Sr4SeTeS2 in Cmmm by TASK → hole effective mass mh* harmonically averaged over directions 0.555 m₀